Computed values

[DFT-r2SCAN] SrSn2Bi2 (R-3m): calculated density = 7.15 g/cm³, formation energy with respect to competing phases = 58 meV per atom, cohesive energy per atom = 2.92 eV per atom, electronic density of states at the Fermi level N(E_F) = 0.037 per eV per atom
[DFT-r2SCAN] rock-salt germanium(II) sulfide (Fm-3m, cubic): calculated density = 4.43 g/cm³, formation energy with respect to competing phases = 163 meV per atom, cohesive energy per atom = 3.56 eV per atom, electronic density of states at the Fermi level N(E_F) = 0.00 per eV per atom [experiment: GeS (Pnma): cohesive energy = 715 kJ/mol (heats of formation); GeS (amorphous): density = 3.31 g/cm³]
[DFT-r2SCAN] BeSiO3 (R-3c): calculated density = 3.88 g/cm³, formation energy with respect to competing phases = 268 meV per atom, cohesive energy per atom = 6.14 eV per atom
[DFT-r2SCAN] Na4NbO4 (I-42m, tetragonal): calculated density = 2.81 g/cm³, formation energy with respect to competing phases = 229 meV per atom, cohesive energy per atom = 4.39 eV per atom, electronic density of states at the Fermi level N(E_F) = 0.17 per eV per atom
[r2SCAN+U] hematite (iron sesquioxide): calculated density = 5.23 g/cm³, formation energy with respect to competing phases = -108 meV per atom [experiment: density = 5.25 g/cm³ (288 to 293 K)]
[DFT-r2SCAN] LaInN2 (R-3m, rhombohedral): calculated density = 7.61 g/cm³, formation energy with respect to competing phases = 103 meV per atom, cohesive energy per atom = 4.69 eV per atom
[r2SCAN+U] K4ZnMnV4O14 (C2/m, monoclinic): calculated density = 2.90 g/cm³, formation energy with respect to competing phases = 59 meV per atom
[r2SCAN+U] MnTiGeO5 (Pnnm, orthorhombic): calculated density = 3.93 g/cm³, formation energy with respect to competing phases = 74 meV per atom
[r2SCAN+rVV10] Rh2SiSe3 (Pm): calculated density = 7.27 g/cm³, formation energy with respect to competing phases = 25 meV per atom, cohesive energy per atom = 4.67 eV per atom, electronic density of states at the Fermi level N(E_F) = 0.19 per eV per atom
[DFT-r2SCAN] Na7Sr8Mg9 (R-3m, rhombohedral): calculated density = 2.09 g/cm³, formation energy with respect to competing phases = 25 meV per atom, cohesive energy per atom = 1.59 eV per atom, electronic density of states at the Fermi level N(E_F) = 0.66 per eV per atom
[r2SCAN+rVV10] Sr3NiO4 (Cmcm): calculated density = 5.52 g/cm³, formation energy with respect to competing phases = 124 meV per atom, cohesive energy per atom = 5.25 eV per atom
[DFT-r2SCAN] Sn4As3Se (R-3m, rhombohedral): calculated density = 6.61 g/cm³, cohesive energy per atom = 3.13 eV per atom, electronic density of states at the Fermi level N(E_F) = 0.468 per eV per atom